Calculated properties

[DFT-PBEsol] FePd3Pt (Cm): energy of mixing from FePt4 and FePd4 in the I4/m structure = -8.550 meV/atom, Poisson's ratio (Hill average) = 0.343, longitudinal speed of sound in a polycrystal = 4.835 km/s, transverse speed of sound in a polycrystal = 2.362 km/s, elastic Debye temperature = 326.1 K